DFT results

substitutional Si on the C site near the SiO2/4H-SiC(1-100) interface, 1.0 Å inside the 4H-SiC as measured from interface 2, site with 4 bonds to Si
functional: hybrid DFT (HSE06)
remark: one site in one model; this method missed its lab check
Fermi-contact term A_iso for Si-29, atom of highest spin density, q = +1: -21.1 MHz

interstitial H near the interface of SiO2 on Si0.75Ge0.25(110) strained to Si, 0.2 Å into the Si0.75Ge0.25 from interface 1, bonded to 1 Si at charge +1, bonded to 1 Si at charge -1
functional: hybrid DFT (HSE06)
remark: one site in one model; its rebonding leaves an atom further out short of a bond; this method missed its lab check
Fermi-contact term A_iso for Si-29, atom of highest spin density, q = 0: -356.3 MHz